First-principles data

Compound; System; Method; Remark; Result
reaction Ru(CH3NC(CH3)NCH2)(Me-amd)* → Ru(Me-amd)* + CH3NC(CH3)NCH2* on Ru(10-15); Me-amd: N,N'-dimethylacetamidinate; rev-vdW-DF2; this method puts whole depositions too far uphill; reaction energy with each species adsorbed separately -0.38 eV
AlHCl(a) → AlH(a) + Cl(a) on the Al-terminated (100) face of NiAl; -; harmonic transition-state theory on optB88-vdW//rev-vdW-DF2; "the same calculation in rev-vdW-DF2 missed its lab check on barriers; an earlier saddle may be higher"; "log10 k_fwd (s⁻¹) at 200 °C 9.4; log10 k_fwd (s⁻¹) at 300 °C 9.9; log10 k_fwd (s⁻¹) at 400 °C 10.2; 300 °C reverse rate constant per site at unit coverages, log10(k/s⁻¹) 6.9"